Simulation summary

HSE06 predicts that the sodium palladium iodide Na2PdI4 (P4/mmm, tetragonal) has a theoretical least direct gap of 1.56 eV.
r²SCAN gives intermetallic TiBe (Cmcm, orthorhombic) an energy of formation of -0.09 eV/atom.
r²SCAN gives LaMoAsO (P4/nmm, tetragonal) a volume of 18.8 Å³/atom.
r²SCAN predicts that the lithium strontium beryllium nitride Li5SrBeN3 (C2/m, monoclinic) has a volume of 10.8 Å³/atom.